First-principles data

isolated slab with 8 metal-atom layers built from bulk ferroelectric Pca21 HfO2 in the (110) orientation, polar axis c, with 1 HF taken up on each face per 36 Å² cell / HSE06 on r2SCAN+rVV10 geometries (remark: not checked against measurements; sensitive to the arrangement of H; the k-mesh can miss a band edge) / bulk-referenced electron affinity (average of the two surfaces): 2.24 eV
isolated slab with 8 metal-atom layers built from bulk ferroelectric Pca21 Hf0.5Zr0.5O2 in the (001) orientation, polar axis c, Hf and Zr in alternate planes, 1×2 cell, with 1 × (O²⁻ added on the positive face and O²⁻ taken off on the negative face) per 53 Å² cell / one-shot HSE06 on r2SCAN+rVV10 orbitals and geometries (remark: not checked against measurements; the k-mesh can miss a band edge) / bulk-referenced electron affinity (positive polarization face): 2.41 eV / electron affinity E_vac − EC (bulk EC, surface with negative bound polarization charge): 2.83 eV